{"compound": "RhAu2Zn3", "space_group": "P4/mmm", "method": "GAM", "remark": "doubtful: it includes the strain energy of another functional's geometry", "formation energy from the elements [eV per atom]": -0.3}
{"compound": "Cd5ZnS2Se4", "space_group": "P31m", "method": "r2SCAN", "formation energy from the elements [eV per atom]": -0.8}
{"compound": "BaScSi", "space_group": "P4/nmm", "method": "LDA", "remark": "doubtful: it includes the strain energy of another functional's geometry", "formation energy from the elements [eV per atom]": -0.5}
{"compound": "Ti2Nb3MoSi2", "space_group": "C2", "method": "PET-MAD-S 1.6 (machine-learned potential)", "formation energy from the elements [eV per atom]": -0.5}
{"compound": "Al2C", "space_group": "P63/mmc", "method": "HSE06", "remark": "doubtful: it includes the strain energy of another functional's geometry", "formation energy from the elements [eV per atom]": -0.1}
{"compound": "Ti3IrCo2", "space_group": "P4/mmm", "method": "r2SCAN", "remark": "doubtful: it includes the strain energy of another functional's geometry", "formation energy from the elements [eV per atom]": -0.6}
{"compound": "La3Pd2CuIn3", "space_group": "P-62m", "method": "SG4", "remark": "doubtful: it includes the strain energy of another functional's geometry", "formation energy from the elements [eV per atom]": -0.7}
{"compound": "Y4CS3", "space_group": "I4/mmm", "method": "HSE06", "remark": "doubtful: it includes the strain energy of another functional's geometry", "formation energy from the elements [eV per atom]": -1.8}
{"compound": "Zr2MoSi2", "space_group": "P4/mbm", "method": "PBEsol", "formation energy from the elements [eV per atom]": -0.9}
{"compound": "Y2ScN3", "space_group": "Cmc21", "method": "PBEsol", "formation energy from the elements [eV per atom]": -1.8}
{"compound": "Mg3HfPd4", "space_group": "P4/mmm", "method": "PBEsol", "formation energy from the elements [eV per atom]": -0.7}
{"compound": "In8Te3Se3S2", "system": "two-dimensional structure", "method": "r2SCAN+D3(BJ)", "remark": "doubtful: it includes the strain energy of another functional's geometry", "formation energy from the elements [eV per atom]": -0.5}